First-principles data

| Compound | Symmetry | Functional | Result |
|---|---|---|---|
| CuInS2 | Pnma | r2SCAN | electric field gradient Vzz at Cu -5.96 ×10²¹ V/m²; EFG asymmetry parameter η at the Cu site 0.19; size of the Cu NMR quadrupolar coupling CQ 31.7 MHz; highest zero-field quadrupole resonance frequency of the Cu nuclei 16.0 MHz; electric field gradient Vzz at In 2.08 ×10²¹ V/m²; EFG asymmetry parameter η at the In site 0.81 |
| MgCoP2O7 | C2 | r²SCAN+U shifted to the HSE06 gap | RI at 589 nm (19° from the c axis) 1.68; refractive index nb at 589 nm 1.69; index of refraction at 32° to the a-axis for a wavelength of 589 nm 1.69 |